## La2Pd4AuSb3 in C222, substitutional Pt impurity at the Pd site (Pt(Pd)) (site 2 of 3), substituted fraction x = 1/12
r2SCAN results
near-Fermi-level density of states (DOS, window half-width ≈ 0.4 eV): 0.416 states/eV per atom

## Sc2SiSe (0 0 1) in Cmcm, thickness t = 7.4 Å
PBEsol results
specific surface energy: 1.35 J/m²

## K3Rb5Pd4S4Se4 in P1
PBEsol results
volume per atom: 26.3 Å³ per atom

## Zr2Ru3PdSi3 in Amm2, neutral Zr-site vacancy (V(Zr)), simulation box of 36 atoms
HSE12s results
near-Fermi-level density of states (DOS, window half-width ≈ 0.4 eV): 0.417 states/eV per atom

## Ti3MoPt (1 1 0) in Cmcm, thickness t = 8.5 Å
HSE06 results
E_vac − E_F: 4.02 eV

## Pd2Au3In in Fddd
HSE06 results
near-Fermi-level density of states (DOS, window half-width ≈ 0.4 eV): 0.253 states/eV per atom

## HfPt2S3Se3, substitutional Te impurity at the S site (Te(S)) (site 2 of 3) in a sheet, substituted fraction x = 1/9
HSE12s results
computed largest eigenvalue gap in the neighborhood of the Fermi level: 1.654 eV
computed HOMO-LUMO gap: 1.654 eV

## AgCu4Al3 (11-20) in P3m1, thickness t = 6.8 Å
HSE06 results
computed band-gap energy: 0.00 eV

## GaAl2As3 in P63mc, (10-10) surface, 3.5 Å film
PBEsol+D3(BJ) results
remark: doubtful: it includes the strain energy of another functional's geometry
specific surface energy: 0.84 J/m²

## Hf3ZrNi2Ge2Si2 in Cm
SevenNet-l3i5 (machine-learned potential) results
transverse elastic wave velocity in the polycrystal: 2.603 km s⁻¹
Debye temperature derived from elastic moduli: 342.6 K

## InSnSe3 in P-31m
r2SCAN+rVV10 results
ΔH_f: -0.48 eV per atom

## LaTeSe2O in P4/nmm
SevenNet-0 (machine-learned potential) results
lowest optical-branch frequency at the BZ center (negative for an imaginary mode): -77.22 cm^-1